Simulation summary

tantalum tungsten molybdenum phosphide (TaWMo3P5) (P3m1, no. 156), Se_P (site 5 of 5), 20% Se doping by r²SCAN -> DOS near E_F (about ±0.4 eV) 0.489 states/eV per atom
orthorhombic PtSi, Va_Pt⁰, simulation box of 32 atoms by GGA-PBE -> DOS near E_F (about ±0.4 eV) 0.253 states/eV per atom